DFT results

NiAuBi2 [P-3m1], (0001) surface, ending in half a plane of Au over Bi by r2SCAN meta-GGA => azimuthally averaged tensile surface stress 1.7 N/m
fcc neptunium dihydride, (100) face, terminated by a half layer of H over Np by r2SCAN meta-GGA => azimuthally averaged tensile surface stress 2.6 N/m
MoPt3Si4 (molybdenum platinum silicide) [Pnma, #62], (100) face, terminated by 2 Si over MoPt3 by r2SCAN meta-GGA => azimuthally averaged tensile surface stress 2.0 N/m
FeB-type TiSi [Pnma], (210) surface, ending in Si over Ti by r2SCAN meta-GGA => azimuthally averaged tensile surface stress 2.0 N/m
Cu2IrO5 (copper iridium oxide) [C2/c, #15], (132) face, terminated by Cu0.5O (out of Cu2IrO5) over Cu1.5IrO4 (out of Cu2IrO5) and Cu2IrO5 by r2SCAN meta-GGA => azimuthally averaged tensile surface stress 0.1 N/m
Cu2TiS3 (copper titanium sulfide) [C2/m, #12], (20-1) face, terminated by S over S and Ti by r2SCAN meta-GGA => azimuthally averaged tensile surface stress 0.8 N/m
CsSmMnSe3 (cesium samarium manganese selenide) [Cmcm, #63], (011) face, terminated by Mn over Se by r2SCAN+rVV10 (remark: 4f levels left out) => azimuthally averaged tensile surface stress 0.3 N/m
Ca2Pd2In intermetallic [C2/c, #15], (11-1) face, terminated by In over Ca by r2SCAN meta-GGA => azimuthally averaged tensile surface stress 0.9 N/m
Y2AlGe3 (yttrium aluminum germanide) [Pnma, #62], (101) face, terminated by Y over Al and Ge by r2SCAN meta-GGA => azimuthally averaged tensile surface stress 0.1 N/m
ScTi2Ga4 [I4/mmm], (100) surface, ending in 2 Ga over ScTi2 by r2SCAN meta-GGA => azimuthally averaged tensile surface stress 2.6 N/m
Ag2CdGeO4 [I-4], (110) surface, ending in half a plane of AgCd over O and O by r2SCAN meta-GGA => azimuthally averaged tensile surface stress 0.7 N/m
Ni3Sn-type lanthanum trialuminide, (10-11) face, terminated by 2 Al over La by r2SCAN meta-GGA => azimuthally averaged tensile surface stress 0.3 N/m
BaZn2Sb2 (barium zinc antimonide) [Pnma, #62], (100) face, terminated by Ba over Sb by r2SCAN+rVV10 => azimuthally averaged tensile surface stress 0.0 N/m
IrGe (iridium germanide) [Pnma, #62], (001) face, terminated by Ge over Ir by r2SCAN meta-GGA => azimuthally averaged tensile surface stress -0.7 N/m
CdZnS2 (cadmium zinc sulfide) [I-42d, #122], (102) face, terminated by S over Cd2Zn2S2 by r2SCAN meta-GGA => azimuthally averaged tensile surface stress 0.1 N/m
LaPdAs (lanthanum palladium arsenide) [P6_3/mmc, #194], (0001) face, terminated by a half layer of La over PdAs by r2SCAN meta-GGA => azimuthally averaged tensile surface stress 0.3 N/m
B2 ZrRu, (110) face, terminated by ZrRu over ZrRu by r2SCAN meta-GGA => azimuthally averaged tensile surface stress 3.1 N/m
HfZr4N5 (hafnium zirconium nitride) [I4/m, #87], (100) face, terminated by ZrN over ZrN and HfN by r2SCAN meta-GGA => azimuthally averaged tensile surface stress 1.8 N/m
EuCo2As2 (europium cobalt arsenide) [I4/mmm, #139], (103) face, terminated by Co over As by r2SCAN meta-GGA => azimuthally averaged tensile surface stress 0.3 N/m
Ti2NbBi [P4/mmm], (100) surface, ending in half a plane of NbBi over 2 Ti by r2SCAN meta-GGA => azimuthally averaged tensile surface stress 1.1 N/m
Ca4InO5 (calcium indium oxide) [I4/m, #87], (310) face, terminated by Ca4InO5 over Ca4InO5 by r2SCAN meta-GGA => azimuthally averaged tensile surface stress 3.0 N/m
Ru4Al3B2 (ruthenium aluminum boride) [P4/mmm, #123], (210) face, terminated by a half layer of Ru2Al over B by r2SCAN meta-GGA => azimuthally averaged tensile surface stress 0.9 N/m
TiIrP (titanium iridium phosphide) [Pnma, #62], (001) face, terminated by Ti over P by r2SCAN meta-GGA => azimuthally averaged tensile surface stress 3.8 N/m
Sr4IrO6 [R-3c], (11-20) surface, ending in 2 Sr over 2 O by r2SCAN meta-GGA => azimuthally averaged tensile surface stress 0.1 N/m
Sb3AsSe6 [P2_1/m, #11], (10-2) face, terminated by Se over Se and SbAsSe3 by r2SCAN+rVV10 => azimuthally averaged tensile surface stress 0.0 N/m
CaFeO2Cl [C2/m, #12], (001) face, terminated by Cl over Ca by r2SCAN+U => azimuthally averaged tensile surface stress 0.8 N/m
Sr2CaAg2 intermetallic [P4/mbm, #127], (201) face, terminated by Ag over Sr by r2SCAN meta-GGA => azimuthally averaged tensile surface stress 0.1 N/m
tungsten tetraboride [P6_3/mmc, #194], (10-11) face, terminated by B over 2 B by r2SCAN meta-GGA => azimuthally averaged tensile surface stress 1.7 N/m
MoAl5 intermetallic [P321, #150], (10-10) face, terminated by Mo3Al17 over Mo4Al16 by r2SCAN meta-GGA => azimuthally averaged tensile surface stress 0.8 N/m
ZrTeSeS [P21/m], (10-1) surface, ending in Se over Zr by r2SCAN+rVV10 => azimuthally averaged tensile surface stress 0.2 N/m
Ti6ON2 [P-31m, #162], (10-10) face, terminated by a half layer of Ti2O over Ti2N by r2SCAN meta-GGA => azimuthally averaged tensile surface stress 0.9 N/m
Nb4RhPt3 intermetallic [C2/m, #12], (20-1) face, terminated by a half layer of Pt over Nb, Pt, Nb and Rh by r2SCAN meta-GGA => azimuthally averaged tensile surface stress 0.8 N/m